Computed values

* MnAu2 (space group I4/mmm): OFR2 magnetization M 1.34 μ_B/atom; vs lab value: saturation moment per atom = 1.16 μB (in a saturating field, field-induced ferromagnetic state, above 20 kOe)
* monoclinic AlB2N3 (space group Cm, No. 8): LDA computed minimum direct energy gap 3.218 eV
* rhombohedral Ga5P3Sb2 (space group R3m, No. 160): r²SCAN unit-cell parameter a 4.051 angstrom, lattice constant c 49.69 angstrom, mass density 4.833 g/cm³, ⟨d_NN⟩ 2.428 angstrom
* SrCa5S6 (space group C2/m): rSCAN computed band gap 2.80 eV
* Y2In3Ga3N8 (space group P3m1): BLYP hole effective mass m_h* harmonically averaged over directions 0.400 m0
* trigonal KIrTe2 (space group P-3m1, No. 164): SevenNet-l3i5 (machine-learned potential) G_VRH 17.93 GPa, isotropic Young's modulus in the Voigt–Reuss–Hill (VRH) scheme 47.23 GPa, single-crystal elastic constant C11 75.70 GPa, single-crystal elastic constant C12 31.87 GPa, single-crystal elastic constant C13 27.06 GPa, single-crystal elastic constant C33 65.60 GPa
* rhombohedral RbIrSe2 (space group R-3m, No. 166): r²SCAN ΔE_f -0.75 eV per atom
* hexagonal Ag2ScAlO4 (space group P-6m2, No. 187), 2 + 2 superlattice: PBEsol incompressibility 149 GPa
* tetragonal LuOs2Al2B (space group P4/mmm, No. 123): rev-vdW-DF2+U volume per atom 15.7 Å³/atom
* CsPbSb (space group R3m): TPSSh computed minimum direct energy gap 0.820 eV
* monoclinic Pd4AuIn (space group C2/m, No. 12): TM volume per atom 15.8 Å³/atom
* tetragonal Ag2HgSiS4 (space group I-42m, No. 121): PBEsol (remark: doubtful) average high-frequency dielectric constant 8.451, orientationally averaged refractive index in the long-wavelength limit 2.907